DFT results

formula  space group  case  functional  result
Zn2HgCdTe4  P3m1  -  r2SCAN  lowest optical phonon at the zone centre (negative if imaginary) 19.83 cm⁻¹; mean lattice thermal conductivity at 300 K 1.966 W/(m K); lattice thermal conductivity across the c axis at 300 K 2.366 W/(m K); mean lattice thermal conductivity at 300 K with a single isotope of each element 1.998 W/(m K)
PbZr2HfO8  I-42m  at 7.5 GPa  r2SCAN  lowest optical phonon at the zone centre (negative if imaginary) 60.77 cm⁻¹; mean electronic relative permittivity 5.377; long-wavelength refractive index (mean over directions) 2.319; birefringence (extraordinary less ordinary index) -0.134
Sn3ZrS5Se3  R3m  -  MACE-MPA-0 (machine-learned potential)  lowest optical phonon at the zone centre (negative if imaginary) 49.35 cm⁻¹
Bi2InBaLi  I-4m2  -  PET-OMat-S (machine-learned potential)  lowest optical phonon at the zone centre (negative if imaginary) 40.49 cm⁻¹
Cd3MgS2Se2  R3m  -  r2SCAN  lowest optical phonon at the zone centre (negative if imaginary) 29.51 cm⁻¹
Ca3S2Te  P-3m1  ε_biax = -1.5% in the (0001) plane  PBEsol  lowest optical phonon at the zone centre (negative if imaginary) 97.33 cm⁻¹; mean lattice thermal conductivity at 300 K 6.650 W/(m K); lattice thermal conductivity across the c axis at 300 K 7.040 W/(m K); lattice thermal conductivity along the c axis at 300 K 5.871 W/(m K); mean lattice thermal conductivity at 300 K with a single isotope of each element 6.860 W/(m K)
CsIF6  R-3m  -  PBEsol+D3(BJ)  lowest optical phonon at the zone centre (negative if imaginary) 34.13 cm⁻¹
LuSbO4  I4_1/a  lattice parameters set to LaSbO4 values  r2SCAN  lowest optical phonon at the zone centre (negative if imaginary) 57.38 cm⁻¹
AlBNP  Pmm2  -  HSE06  lowest optical phonon at the zone centre (negative if imaginary) 282.5 cm⁻¹
BiHgMgLi  F-43m  -  WC  lowest optical phonon at the zone centre (negative if imaginary) 66.62 cm⁻¹
SnGe8Si3  P3m1  -  PBEsol  lowest optical phonon at the zone centre (negative if imaginary) 38.41 cm⁻¹
Ga2Na2OSe3  C2  -0.5% strain applied along the [010] axis  r2SCAN  lowest optical phonon at the zone centre (negative if imaginary) 64.49 cm⁻¹; mean electronic relative permittivity 4.709; long-wavelength refractive index (mean over directions) 2.170
Zr2HfC  Cmmm  -  MACE-MPA-0 (machine-learned potential)  lowest optical phonon at the zone centre (negative if imaginary) 77.28 cm⁻¹
Lu4SnC2As  P-6m2  -  PBEsol  lowest optical phonon at the zone centre (negative if imaginary) 46.22 cm⁻¹
PbSi3  P-6m2  -  PBEsol  lowest optical phonon at the zone centre (negative if imaginary) 31.47 cm⁻¹
MoW3S3Se5  P3m1  -  PET-OMAD-S+D3(BJ) (machine-learned potential)  lowest optical phonon at the zone centre (negative if imaginary) 22.11 cm⁻¹
Pt2Nb  I4/mmm  -  HSEsol  lowest optical phonon at the zone centre (negative if imaginary) 119.1 cm⁻¹
GeSnSe2  P4/mmm  -  r2SCAN  lowest optical phonon at the zone centre (negative if imaginary) -127.0 cm⁻¹
LuInGa2N4  I-4  -  r2SCAN  lowest optical phonon at the zone centre (negative if imaginary) 135.8 cm⁻¹; mean electronic relative permittivity 6.183; long-wavelength refractive index (mean over directions) 2.487; birefringence (extraordinary less ordinary index) -0.037
Ge2Si3C3  P3m1  -  PET-OMAD-S (machine-learned potential)  lowest optical phonon at the zone centre (negative if imaginary) 98.45 cm⁻¹
InTi3  I4/mmm  +2% strain applied along the [001] axis  r2SCAN  lowest optical phonon at the zone centre (negative if imaginary) 127.5 cm⁻¹
W3S8O  Cmmm  at 2 GPa  GFN1-xTB (tight binding)  lowest optical phonon at the zone centre (negative if imaginary) -504.9 cm⁻¹
Ba4PoTe3  Pm-3m  ε_biax = +2.4% in the (001) plane  r2SCAN  lowest optical phonon at the zone centre (negative if imaginary) 38.08 cm⁻¹; mean electronic relative permittivity 5.351; long-wavelength refractive index (mean over directions) 2.313
SrSF  C2/m  -  PBEsol  lowest optical phonon at the zone centre (negative if imaginary) 93.89 cm⁻¹; mean electronic relative permittivity 3.862; long-wavelength refractive index (mean over directions) 1.965